Formula  System  Method  Remark  A$_{iso}$(⁶⁷Zn) [MHz]  Smallest-magnitude ⁶⁷Zn A-tensor principal component [MHz]  ⁶⁷Zn hyperfine coupling A$_{yy}$ (intermediate-magnitude principal value) [MHz]  Largest-magnitude ⁶⁷Zn A-tensor principal component [MHz]
a-InGaZnO$_{4}$ (low density, 5.24 g/cc)  Zn atom (neighbours O at 1.97, 1.99 and 1.99 Å; nearest metal Ga at 2.89 Å; 1.75 Å from the defect) at an O vacancy with one H 2.5 Å away (charge 0; as H on metal; the missing O was bonded to 1 Ga and 2 Zn; the metals nearest to the vacant site are Ga at 1.7 Å, Zn at 1.8 Å, Zn at 2.2 Å, Ga at 3.5 Å and Zn at 3.6 Å)  r²SCAN  not checked against measurements; a learned potential made the glass; the isotropic part lacks core polarization; this form is never the stable one in HSE06  286  276  278  305